First-principles data

- Al₃InP₄ in P4̄3m, no. 215, H incorporated on the P sublattice, ordered phase of the alloy: DFT (r2SCAN) hydrogen Bader net charge at a total defect charge of +2 -0.69 e, hydrogen Bader net charge at a total defect charge of 0 -0.83 e, hydrogen Bader net charge at a total defect charge of -1 -0.84 e, hydrogen Bader net charge at a total defect charge of -2 -0.77 e